First-principles data

reaction Ru(CH3)Cp(CO)2* → Ru(cyclo[CCHCHCHCH])(CH3)(CO)2* + H* on Ru(0001) precovered with 10.1 O per nm², 1.59 nm² cell by RPBE//rev-vdW-DF2 (remark: it binds differently on the clean surface) => energy of the transition state less that on the clean surface, both relative to the gas 1.78 eV